Calculated properties

According to r2SCAN, ZrMo$_{7}$ in Im-3m has a net moment of 0.00 μB per atom.

At the G₀W₀@r2SCAN level, Ba$_{3}$SiO$_{5}$ in I4/mcm shows a computed excess of the least direct gap over the band gap by G0W0, before the exciton of 0.03 eV.